Computed values

ScOs2 (P63/mmc) / DFT-HSE06 / spin moment at the Os site 0.00 μ_B